DFT results

Calculations on the (10-10) Mg3La3AuIn2 surface (space group P-62m, hexagonal) (slab thickness = 13.3 Å) with DFT (r2SCAN) yield a N(E) within ~0.2 eV of E_F of 1.039 states/eV per atom.
Calculations on the (110) RhNiCuGa surface (space group F-43m, cubic) (slab thickness = 4.1 Å) with hybrid DFT (HSE06) yield a N(E) within ~0.2 eV of E_F of 0.275 states/eV per atom.
With DFT (LDA), we obtain for the (10-11) surface of ScPd3Au3 (space group R-3) (11.8 Å film) a N(E) within ~0.2 eV of E_F of 0.446 states/eV per atom.
With WC, we obtain for the (0001) surface of Cu3Sn (space group P63/mmc) (8.5 Å film) a N(E) within ~0.2 eV of E_F of 0.282 states/eV per atom.
With r2SCAN+SOC, we obtain for the (100) YPd2Si surface (space group Pnma, orthorhombic) (slab thickness = 7.3 Å) a N(E) within ~0.2 eV of E_F of 0.770 states/eV per atom.
With r2SCAN+D3(BJ), we obtain for the (11-20) CaNbB4 surface (space group P6/mmm, hexagonal) (slab thickness = 7.7 Å) a N(E) within ~0.2 eV of E_F of 0.367 states/eV per atom.
With hybrid DFT (HSE06), we obtain for the (10-10) Hf2ZrC2N surface (space group P-3m1, trigonal) (slab thickness = 8.4 Å) a N(E) within ~0.2 eV of E_F of 0.403 states/eV per atom.
With DFT (r2SCAN), we obtain for TaNi3 (space group P63/mmc) a N(E) within ~0.2 eV of E_F of 0.488 states/eV per atom.